Calculated properties

Formula & Symmetry & Method & Result \\
\hline
VMo$_3$Se$_8$ & #187 & r2SCAN+rVV10 & average self-force constant of V 219 N/m; average self-force constant of Mo 346 N/m; average self-force constant of Se 177 N/m \\
BaCo3O6 & C2/m & r2SCAN+U & average self-force constant of Ba 86 N/m; average self-force constant of Co 520 N/m; average self-force constant of O 250 N/m \\
Cu$_3$PSe$_3$S & #8 & DFT (r2SCAN) & average self-force constant of Cu 68 N/m; average self-force constant of P 210 N/m; average self-force constant of Se 136 N/m; average self-force constant of S 151 N/m \\
NaClO4·H2O & C2/c & DFT (r2SCAN) & average self-force constant of Na 54 N/m; average self-force constant of H 288 N/m; average self-force constant of Cl 1346 N/m; average self-force constant of O 399 N/m \\
BaCaTi2O6 & Amm2 & DFT (r2SCAN) & average self-force constant of Ba 141 N/m; average self-force constant of Ca 95 N/m; average self-force constant of Ti 407 N/m; average self-force constant of O 185 N/m \\
Mg3VO4 & Cmmm & r2SCAN+U & average self-force constant of Mg 182 N/m; average self-force constant of V 269 N/m; average self-force constant of O 197 N/m \\
SrLa$_2$O$_4$ & #62 & DFT (r2SCAN) & average self-force constant of Sr 92 N/m; average self-force constant of La 203 N/m; average self-force constant of O 103 N/m \\
suzukiite (BaVSi$_2$O$_7$) & - & r2SCAN+U & average self-force constant of Ba 112 N/m; average self-force constant of V 566 N/m; average self-force constant of Si 752 N/m; average self-force constant of O 323 N/m \\
ordered ScSe$_{0.2}$S$_{0.8}$ & #166 & DFT (r2SCAN) & average self-force constant of Sc 91 N/m; average self-force constant of Se 124 N/m; average self-force constant of S 151 N/m \\
SrSn$_4$Se$_8$ & #166 & r2SCAN+rVV10 & average self-force constant of Sr 63 N/m; average self-force constant of Sn 113 N/m; average self-force constant of Se 79 N/m \\
SrTi$_2$O$_5$ & #63 & DFT (r2SCAN) & average self-force constant of Sr 145 N/m; average self-force constant of Ti 307 N/m; average self-force constant of O 196 N/m \\
alpha-FeF$_3$ & - & r2SCAN+U & average self-force constant of Fe 328 N/m; average self-force constant of F 130 N/m \\
Y$_3$Mg$_2$VS$_8$ & #166 & DFT (r2SCAN) & average self-force constant of Y 152 N/m; average self-force constant of Mg 88 N/m; average self-force constant of V 114 N/m; average self-force constant of S 114 N/m \\
MgZrPt$_2$Bi$_2$ & #122 & DFT (r2SCAN) & average self-force constant of Mg 58 N/m; average self-force constant of Zr 169 N/m; average self-force constant of Pt 138 N/m; average self-force constant of Bi 152 N/m \\
ordered Hf$_{0.75}$Ti$_{0.25}$O$_2$ & #2 & DFT (r2SCAN) & average self-force constant of Hf 387 N/m; average self-force constant of Ti 310 N/m; average self-force constant of O 230 N/m \\
LaSeF & #187 & DFT (r2SCAN) & average self-force constant of La 141 N/m; average self-force constant of Se 84 N/m; average self-force constant of F 85 N/m \\